First-principles data

At the HISS level, Si-site Pt in β-Si3N4 (overall spin moment 0 μB when the defect charge is 0, 1 μB when it is -1) (remark: a lower electronic state was found; such values missed their lab check) shows a relaxation energy in charge state 0, from the equilibrium geometry of charge state -1 of 0.86 eV, a Huang–Rhys factor in charge state 0, starting from the geometry of charge state -1 of 27, a ħω_eff, charge state q = 0, along the 0/-1 configuration coordinate of 26 meV, a relaxation energy in charge state -1, from the equilibrium geometry of charge state 0 of 0.87 eV, a Huang–Rhys factor in charge state -1, starting from the geometry of charge state 0 of 25 and a ħω_eff, charge state q = -1, along the 0/-1 configuration coordinate of 28 meV.
According to HSE06, C-site Be in 4H-SiC (at the k site of C, total magnetic moment 1 μ_B for q = -1 and 0 μ_B for q = -2) (remark: the same atoms are lower as another defect; such values missed their lab check) has a relaxation energy in charge state -1, from the equilibrium geometry of charge state -2 of 0.41 eV, a Huang–Rhys factor in charge state -1, starting from the geometry of charge state -2 of 6.6, a ħω_eff, charge state q = -1, along the -1/-2 configuration coordinate of 56 meV, a relaxation energy in charge state -2, from the equilibrium geometry of charge state -1 of 0.41 eV, a Huang–Rhys factor in charge state -2, starting from the geometry of charge state -1 of 6.5 and a ħω_eff, charge state q = -2, along the -1/-2 configuration coordinate of 56 meV.
According to r2SCAN, an In-vacancy complex (In_Si–V_Si) in diamond cubic Si (overall spin moment 0 μB when the defect charge is +1, 1 μB when it is 0) (remark: it has rearranged away from the named sites; such values missed their lab check) has a relaxation energy in charge state +1, from the equilibrium geometry of charge state 0 of 0.02 eV, a Huang–Rhys factor in charge state +1, starting from the geometry of charge state 0 of 0.71, a ħω_eff, charge state q = +1, along the +1/0 configuration coordinate of 29 meV, a relaxation energy in charge state 0, from the equilibrium geometry of charge state +1 of 0.02 eV, a Huang–Rhys factor in charge state 0, starting from the geometry of charge state +1 of 0.70 and a ħω_eff, charge state q = 0, along the +1/0 configuration coordinate of 29 meV.
According to r2SCAN, C on O's site next to interstitial H in monoclinic HfO2 [P21/c] (on the O site with 3 Hf neighbours at a mean 2.08 Å, net spin 0 μB at charge +3 and 1 μB at charge +2, in a metastable form at charge +3) (remark: it has rearranged away from the named sites; one charge is never the lowest (negative U); from an extrapolated curve; such values missed their lab check) has a relaxation energy in charge state +2, from the equilibrium geometry of charge state +3 of 3.72 eV.
At the HSE06 level, O-site C in α-quartz SiO2 [P3221] (total magnetization (μB): 1 for q = +1, 2 for q = 0, metastable minimum for q = 0) (remark: one charge is never the lowest (negative U); from an extrapolated curve; such values missed their lab check) shows a relaxation energy in charge state 0, from the equilibrium geometry of charge state +1 of 2.83 eV.
According to HISS, N at a substitutional site in Ge-I (overall spin moment 0 μB when the defect charge is +1, 1 μB when it is 0) (remark: such values missed their lab check) has a relaxation energy in charge state +1, from the equilibrium geometry of charge state 0 of 0.03 eV, a Huang–Rhys factor in charge state +1, starting from the geometry of charge state 0 of 1.7, a ħω_eff, charge state q = +1, along the +1/0 configuration coordinate of 20 meV, a relaxation energy in charge state 0, from the equilibrium geometry of charge state +1 of 0.03 eV, a Huang–Rhys factor in charge state 0, starting from the geometry of charge state +1 of 1.6 and a ħω_eff, charge state q = 0, along the +1/0 configuration coordinate of 20 meV.
At the DD-r2SCAN level, Ga-site Ir in CuAu-type GaInAs2 (overall spin moment 1 μB when the defect charge is +1, 2 μB when it is 0) (remark: the spin is unsure; such values missed their lab check) shows a relaxation energy in charge state +1, from the equilibrium geometry of charge state 0 of 0.13 eV, a Huang–Rhys factor in charge state +1, starting from the geometry of charge state 0 of 11, a ħω_eff, charge state q = +1, along the +1/0 configuration coordinate of 12 meV, a relaxation energy in charge state 0, from the equilibrium geometry of charge state +1 of 0.14 eV, a Huang–Rhys factor in charge state 0, starting from the geometry of charge state +1 of 11 and a ħω_eff, charge state q = 0, along the +1/0 configuration coordinate of 12 meV.
According to DD-r2SCAN, Si-site Y in zinc-blende SiGe (ordered alloy, total magnetic moment 0 μB for q = +1 and 1 μB for q = 0) (remark: a lower electronic state was found; such values missed their lab check) has a relaxation energy in charge state +1, from the equilibrium geometry of charge state 0 of 0.32 eV and a relaxation energy in charge state 0, from the equilibrium geometry of charge state +1 of 0.15 eV.
At the DD-r2SCAN level, Zr-site Li in monoclinic ZrO2 (overall spin moment 0 μB when the defect charge is -1, 1 μB when it is -2) (remark: one charge is never the lowest (negative U); from an extrapolated curve; such values missed their lab check) shows a relaxation energy in charge state -1, from the equilibrium geometry of charge state -2 of 3.05 eV and a relaxation energy in charge state -2, from the equilibrium geometry of charge state -1 of 4.20 eV.
At the DD-r2SCAN level, Ru at an interstitial site in alpha-GaN (total magnetization (μB): 1 for q = +1, 0 for q = 0, metastable minimum for q = 0) (remark: one charge is never the lowest (negative U); such values missed their lab check) shows a relaxation energy in charge state +1, from the equilibrium geometry of charge state 0 of 1.29 eV, a Huang–Rhys factor in charge state +1, starting from the geometry of charge state 0 of 60, a ħω_eff, charge state q = +1, along the +1/0 configuration coordinate of 20 meV, a ħω_eff, charge state q = 0, along the +1/0 configuration coordinate of 18 meV and a full width at half maximum of the emission band at 0 K for hole capture at charge 0 of 0.37 eV.
At the HISS level, O-site P in alpha-Al2O3 (overall spin moment 1 μB when the defect charge is 0, 0 μB when it is -1) (remark: such values missed their lab check) shows a relaxation energy in charge state 0, from the equilibrium geometry of charge state -1 of 1.23 eV, a Huang–Rhys factor in charge state 0, starting from the geometry of charge state -1 of 16, a ħω_eff, charge state q = 0, along the 0/-1 configuration coordinate of 66 meV, a relaxation energy in charge state -1, from the equilibrium geometry of charge state 0 of 1.26 eV, a Huang–Rhys factor in charge state -1, starting from the geometry of charge state 0 of 16 and a ħω_eff, charge state q = -1, along the 0/-1 configuration coordinate of 67 meV.
According to r2SCAN, the Hf–vacancy complex (Hf_In–V_O) in monoclinic ZnGaInO4 [P2/m] (cation-ordered cell, In site with 6 O neighbours (mean In–O 2.19 Å), O site with 1 Ga + 3 In neighbours (mean 2.15 Å), total moment 0 μB at q = +3 and 1 μB at q = +2) (remark: one charge is never the lowest (negative U); the pair isn't bound at some charges; such values missed their lab check) has a relaxation energy in charge state +3, from the equilibrium geometry of charge state +2 of 0.91 eV, a Huang–Rhys factor in charge state +3, starting from the geometry of charge state +2 of 38, a ħω_eff, charge state q = +3, along the +3/+2 configuration coordinate of 19 meV, a ħω_eff, charge state q = +2, along the +3/+2 configuration coordinate of 16 meV and a full width at half maximum of the emission band at 0 K for hole capture at charge +2 of 0.43 eV.